Compound, Space group, experiment, Theory, Remark, Formation energy [eV per atom]
ordered RbO2I0.5Cl0.5, "C2/m, No. 12", -, r2SCAN, doubtful: two programs disagree under PBEsol, -0.88
Mg6Pd2AlGa, Pmm2, -, PBEsol, -, -0.35
TiTaNb3C4, Cm, -, OFR2, doubtful: it includes the strain energy of another functional's geometry, -0.78
W3S4Te2, "Cm, No. 8", -, rev-vdW-DF2, doubtful: it includes the strain energy of another functional's geometry, -0.64
ordered In0.25Ga0.75P0.25Sb0.75, "P1, No. 1", -, HSE06, doubtful: it includes the strain energy of another functional's geometry, -0.23
calcium zinc aluminum germanide Ca3ZnAl3Ge2, "P-62m, No. 189", -, PBEsol, -, -0.49
ordered Mg0.2Cd0.2Zn0.6Te, "Imm2, No. 44", -, MS0, doubtful: it includes the strain energy of another functional's geometry, -0.54
Zn4SSePoTe, "I-4, No. 82", -, LDA, -, -0.33
Bi2As2Se3O4, Amm2, -, r2SCAN, -, -0.63
scandium sesquitelluride (Sc2Te3), "Fddd, No. 70", -, r2SCAN, -, -1.45
ordered Al0.5In0.25Ga0.25N, "Cm, No. 8", -, r2SCAN, -, -0.97
intermetallic V2Pd, "P4/nmm, No. 129", -, LDA, doubtful: it includes the strain energy of another functional's geometry, -0.18
MgCd3Zn2Te2Se4, "Cm, No. 8", -, MACE-MPA-0 (machine-learned potential), -, -0.67
ruthenium bismuth arsenide RuBiAs, "P21/c, No. 14", -, rev-vdW-DF2, doubtful: it includes the strain energy of another functional's geometry, 0.00
Zr6O3N, "R3, No. 146", -, MACE-MPA-0 (machine-learned potential), -, -1.97
calcium mercury arsenide Ca3Hg2As4, "C2/m, No. 12", -, r2SCAN+SOC, doubtful: it includes the strain energy of another functional's geometry, -0.87
iron nickel boride Fe5Ni3B4, "Amm2, No. 38", -, PBEsol, -, -0.33
ordered Sr0.5Ca1.5IrRh3, "R3m, No. 160", -, PET-OMAD-S (machine-learned potential), -, -0.34
Ca4FeMnNiC5, "Cm, No. 8", -, PBEsol, -, -0.05
ordered CsTiTe1.5Se0.5, "P1, No. 1", -, r2SCAN, -, -1.21
beryllium copper iodide BeCu2I4, "I-42m, No. 121", -, r2SCAN, -, -0.53
intermetallic Y3Ir2Pd, "Cmmm, No. 65", -, PBEsol, -, -0.81
strontium rhodium arsenide SrRh2As2, "P21/c, No. 14", -, HSE06, doubtful: it includes the strain energy of another functional's geometry, -0.98
α-plumbic oxide, "Pbcn, No. 60", "formation enthalpy = -265.77 kJ/mol, or -0.91817 eV/atom (α, orthorhombic, 298 K)", LDA, doubtful: it includes the strain energy of another functional's geometry, -1.16
intermetallic Ga8Sn, "I4/mmm, No. 139", -, PBEsol, -, 0.00
GaGe3C3N, "Pm, No. 6", -, LDA, -, 0.12
LaY5As5P, "Cm, No. 8", -, r2SCAN, -, -1.84
Na2ScO6I, "R-3, No. 148", -, PBEsol, -, -1.75
Ba2Au5SbAs2, "P-4m2, No. 115", -, PBEsol, -, -0.44
Pd4Pt4In, I4/mmm, -, SevenNet-0 (machine-learned potential), -, -0.18
germanium ditelluride (GeTe2), "I-42d, No. 122", -, LDA, -, 0.06
cesium rubidium gold antimonide CsRb2Au3Sb2, "R-3m, No. 166", -, r2SCAN+D3(BJ), doubtful: it includes the strain energy of another functional's geometry, -0.55